Simulation summary

Compound, System, Functional, Remark, ¹¹⁵In NQCC (C_Q) [MHz]
a-InGaZnO4 obtained at a quenching rate of 270 K ps⁻¹, "In atom (bonded to 6 O; 3.89 Å from the defect) at interstitial H (charge -1; as H on metal; nearest metals Zn at 1.7 Å, In at 1.8 Å, Ga at 2.5 Å, Zn at 3.3 Å and Zn at 3.3 Å)", HSE06 on r2SCAN geometries, "such values missed their lab check, which had only other elements; a learned potential made the glass; usually not the lowest form at this charge", 222